{"compound": "amorphous indium-gallium oxide (1:1 In:Ga)", "system": "O atom (of those within 4 Å) whose 1s level changes most at an O vacancy (charge 0)", "method": "r2SCAN with a full core hole", "remark": "such values missed their lab check; a learned potential made the glass; some sites may ionize in a larger cell; some sites aren't minima in HSE06; some sites include a lasting rearrangement of the glass", "shift of the centroid of the O K-edge absorption (relative to the same atom without the defect, mean over 32 sites) [eV]": -0.07, "shift of the centroid of the O K-edge absorption (relative to the same atom without the defect, lowest of 32 sites) [eV]": -0.58, "shift of the centroid of the O K-edge absorption (relative to the same atom without the defect, highest of 32 sites) [eV]": 0.35, "scatter (1σ) of the shift of the centroid of the O K-edge absorption (over 32 sites) [eV]": 0.22, "shift of the centroid of the O K-edge absorption (relative to the same atom without the defect, mean over the 5 sites where it's bonded to 3 Ga) [eV]": -0.17, "shift of the centroid of the O K-edge absorption (relative to the same atom without the defect, mean over the 11 sites where it's bonded to 2 In and 1 Ga) [eV]": -0.06}